DFT results

BEEF-vdW gives a (11-20)-oriented surface of CaIrGaAl (No. 160) (film thickness 8.5 Å) a density of states within about 0.2 eV of the Fermi level of 0.731 states/eV per atom.

DFT-HSE06 gives neutral antisite antimony on the nickel sublattice (Sb_Ni) (next to 8 Ni and 4 Sb) in Ni6InSb (No. 123) (32-atom host supercell, chemical potentials taken from the elemental phases) (remark: doubtful: it includes the strain energy of another functional's geometry) a formation energy of 2.00 eV.

rev-vdW-DF2 gives CrS2 (P-3m1) a density of states within about 0.4 eV of the Fermi level of 0.859 states/eV per atom.

DFT-HSE06 gives a (101)-oriented surface of Sc2O (No. 141) (film thickness 11.9 Å) a work function of 3.12 eV.

TM gives Si substituting for B (site 2 of 2) in Ca4LuB3O10 (Cm) (1 in 6) (remark: doubtful: it includes the strain energy of another functional's geometry) a substitution energy of 2.08 eV.

HISS gives K3OBr (No. 127) a computed smallest direct gap of 2.777 eV.

AM05 gives a (100)-oriented surface of Rh2AgSn2 (No. 127) (film thickness 11.3 Å) a work function of 4.26 eV.

HSEsol predicts that Ba2MgBi2 (No. 36) has a computed band gap of 0.89 eV.

DFT (LDA) gives WCr4 (No. 87) a density of states within about 0.2 eV of the Fermi level of 0.735 states/eV per atom.

SevenNet-l3i5 (machine-learned potential) predicts that a sulfur-for-oxygen substitution (S_O) in anti-CdI2-type dititanium monoxide (substituted fraction x = 1/9) has a substitution energy of 3.36 eV.

DFT-HSE06 predicts that PtAgCu8Al2 (P1) has a density of states within about 0.4 eV of the Fermi level of 0.226 states/eV per atom.

PET-OMAD-S (machine-learned potential) gives an antimony-for-selenium substitution (Sb_Se) (site 1 of 2) in a sheet of Zr3S2Se4 (substituted fraction x = 1/12) a substitution energy of 2.51 eV.